[r2SCAN meta-GGA] CaZn3F8 (space group Cm, No. 8): E_f = -2.95 eV per atom